Computed values

Task: estimate the r²SCAN result for orthorhombic MgNiSi (space group Pnma, No. 62).
Answer: formation energy per atom -0.43 eV/atom

Q: What does r²SCAN give for orthorhombic BaY4Au4 (space group Immm, No. 71)?
A: The atomic volume is 27.9 Å³/atom.